compound & symmetry & system & method & result \\
\hline
Mg$_{2}$RuIrP$_{2}$ & Ibam, No. 72 & - & DFT-r2SCAN & main component V$_{zz}$ of the EFG tensor at Ru 2.31 ×10²¹ V/m² \\
α-Al2O3 & R-3c & Cl on O's site next to La on Al's site & DFT-r2SCAN & minimum energy found with respect to the nearest pair for charge +1 and defect–defect distance 3.22 Å 0.33 eV; minimum energy found with respect to the nearest pair for charge +1 and defect–defect distance 3.43 Å 0.32 eV; minimum energy found with respect to the nearest pair for charge +1 and defect–defect distance 3.56 Å 0.70 eV; minimum energy found with respect to the nearest pair for charge +1 and defect–defect distance 3.86 Å 0.44 eV; minimum energy found with respect to the nearest pair for charge +1 and defect–defect distance 4.16 Å 0.68 eV; minimum energy found with respect to the nearest pair for charge +1 and defect–defect distance 4.33 Å 0.82 eV \\
HfZrIr$_{4}$Zn$_{2}$ & P4/mmm, No. 123 & 193Ir Mössbauer parameters & DFT-r2SCAN & ΔE$_{Q}$(Ir) 0.16 mm/s; main component V$_{zz}$ of the EFG tensor at Ir 0.96 ×10²¹ V/m²; Ir quadrupolar asymmetry parameter η$_{Q}$ 0.70 \\
K$_{6}$I$_{2}$Br$_{3}$ & C2/m, No. 12 & - & r²SCAN+rVV10 & distance between the nearest potassium and bromine atoms 3.28 Å; distance between the nearest potassium and iodine atoms 3.46 Å \\